GGA-PBEsol gives tetragonal InGa2AuP4 [P-42m] a density of states N(E) averaged over approximately EF ± 0.2 eV of 0.411 states/eV per atom.

mTASK gives hexagonal V3Se4Te2 [P-6m2] a density of states N(E) averaged over approximately EF ± 0.2 eV of 0.195 states/eV per atom, a DOS spin polarization near EF of 32.37 % and a largest local spin magnetic moment μ_spin of 1.676 Bohr magnetons.

HSE06 hybrid DFT gives NaCl-type ZrS (remark: doubtful) a density of states N(E) averaged over approximately EF ± 0.2 eV of 0.560 states/eV per atom.

r2SCAN meta-GGA gives hexagonal YPt2Sn [P6_3/mmc] (uniaxial strain ε = -3% along [1-100]) a density of states N(E) averaged over approximately EF ± 0.2 eV of 0.408 states/eV per atom, an E_strain of 8.904 meV atom⁻¹ and a tension-positive uniaxial stress of -4.764 GPa.